Computed values

trigonal CuAl₅ intermetallic (P3̄m1) by WC → volume 15.3 Å³ per atom
tetragonal ZrTiIr₄Cu₂ intermetallic (P4/mmm), -2% isotropic strain within the (100) plane by r²SCAN → volume 14.2 Å³ per atom
Al2FeCu2 (I4/mmm) by MACE-MPA-0 (machine-learned potential) (remark: without LO-TO splitting) → top optical phonon 310 cm⁻¹
trigonal Zr₂TiSe₆ (zirconium titanium selenide) (P3̄1m) by LDA (remark: doubtful: the gap is so narrow that the bands may be crossed or inverted) → computed smallest direct gap 0.564 eV
rhombohedral Ga₅P₂As₂Sb (R3m) by PET-OMAD-S (machine-learned potential) → elastic constant C44 31.87 GPa, Poisson's ratio (Hill average) 0.267, Vickers hardness (empirical estimate) 5.422 GPa, longitudinal speed of sound in a polycrystal 4.756 km/s, transverse speed of sound in a polycrystal 2.682 km/s, elastic Debye temperature 313.7 K
hexagonal Sr₃Ca₃As₄Bi₂ (P6̄2m) by PET-OMAD-S+D3(BJ) (machine-learned potential) → bulk modulus 44 GPa
NbMo (C2/m) by LDA (remark: doubtful: it includes the strain energy of another functional's geometry) → energy of formation -0.08 eV per atom
monoclinic Ni₃Cu₂Al intermetallic (C2/m) by PBEsol (remark: without LO-TO splitting) → top optical phonon 336 cm⁻¹
monoclinic Sr₂FeNbO₆ (strontium iron niobium oxide) (C2/m), -1.2% [010] uniaxial strain by PBEsol (remark: not the ground state) → density of states within about 0.2 eV of the Fermi level 0.188 states/eV per atom, spin polarisation near the Fermi level 8.59 %, largest spin moment on one atom 3.800 μB, energy relative to the unstrained cell 1.158 meV/atom, uniaxial stress, positive in tension -2.375 GPa
monoclinic Tl₂BiO₅ (thallium bismuth oxide) (C2/c), -2.25% [100] uniaxial strain by HSE06 → density of states within about 0.4 eV of the Fermi level 0.145 states/eV per atom
trigonal Zn₂In₂S₂Se₃ (P3̄m1) by rev-vdW-DF2 (remark: without LO-TO splitting) → top optical phonon 353 cm⁻¹
trigonal Ag₈Li intermetallic (P3̄m1), uniaxial strain ∥ [0001]: -2.25%, transverse dimensions constant by r²SCAN → mean distance to the nearest neighbour 2.808 Å, shortest distance from Ag to its first shell of neighbours 2.712 Å, longest distance from Ag to its first shell of neighbours 2.906 Å